DFT results

HSE06 on r2SCAN geometries predicts that an In atom (neighbours O at 2.00, 2.04, 2.06 and 2.32 Å; nearest metal Zn at 2.96 Å; 2.68 Å from the defect) at an O vacancy (charge +2; the missing O was bonded to 2 In and 1 Zn; nearest metals In at 2.5 Å, Zn at 2.6 Å, In at 2.7 Å, Ga at 3.3 Å and Ga at 3.6 Å) in a-InGaZnO4 (low density, 4.75 g/cc) (remark: such values missed their lab check, which had only other elements; a learned potential made the glass; the structure isn't a minimum in HSE06; includes a lasting rearrangement of the glass) has a quadrupole coupling C_Q of ¹¹⁵In of 495 MHz and a field-gradient asymmetry η of 0.69.